Relaxed structures from a DFT study of the aqueous cleavage of the Ge-O bond of Ge(OH)3-OSiH3 (a cluster model of SiGe's oxide) by HF; no further explicit waters

They can include metastable forms and fragments. Learned potentials proposed many of the starting structures.

The reactants' complex (1 F, 1 Ge, 7 H, 4 O and 1 Si atoms, singlet), relaxed in B3LYP-D4 in a continuum of water:
14
pbc="F F F"
O 2.251 0.178 1.228
Ge 0.894 0.402 0.125
O 1.665 0.22 -1.453
O 0.075 1.975 0.361
O -0.431 -0.714 0.408
Si -0.978 -2.196 -0.086
F -2.338 2.39 -0.155
H 2.001 0.282 2.162
H 1.057 0.373 -2.195
H -1.395 2.226 0.036
H -2.122 -2.542 0.787
H 0.093 -3.213 0.048
H -1.42 -2.131 -1.5
H 0.648 2.751 0.235

The products' complex (1 F, 1 Ge, 7 H, 4 O and 1 Si atoms, singlet), relaxed in B3LYP-D4 in a continuum of water:
14
pbc="F F F"
O 1.54 2.44 1.981
Ge 0.361 1.324 1.297
O 0.571 -0.387 1.685
O 0.27 1.731 -0.402
O -0.967 -0.294 -1.718
Si -0.504 -1.897 -1.605
F -1.193 1.638 2.067
H 1.691 2.293 2.93
H 1.38 -0.762 1.298
H -0.195 1.025 -0.922
H -0.778 -2.598 -2.882
H 0.947 -1.853 -1.332
H -1.226 -2.577 -0.504
H -1.898 -0.083 -1.893

An intermediate (1 F, 1 Ge, 7 H, 4 O and 1 Si atoms, singlet), relaxed in B3LYP-D4 in a continuum of water:
14
pbc="F F F"
O 1.707 0.265 1.531
Ge 0.78 0.217 0.016
O 1.02 -1.904 0.075
O 1.612 0.103 -1.555
O -0.945 -0.191 0.081
Si -2.308 0.745 0.144
F 0.546 2.017 -0.01
H 1.933 -0.624 1.849
H 1.836 -2.244 -0.335
H 1.723 0.989 -1.939
H -3.453 -0.194 0.206
H -2.429 1.595 -1.065
H -2.308 1.607 1.351
H 0.285 -2.38 -0.35

An intermediate (1 F, 1 Ge, 7 H, 4 O and 1 Si atoms, singlet), relaxed in B3LYP-D4 in a continuum of water:
14
pbc="F F F"
O 1.581 0.445 -0.372
Ge 0.053 1.36 -0.395
O -0.601 1.993 1.133
O -1.034 1.192 -1.791
O -0.665 -0.624 0.257
Si 0.253 -2.026 0.545
F 0.704 2.95 -0.925
H 2.334 1.007 -0.618
H -1.627 -0.679 0.394
H -1.47 0.324 -1.813
H 1.228 -1.747 1.616
H -0.724 -3.05 0.977
H 0.916 -2.432 -0.709
H -0.948 1.287 1.702
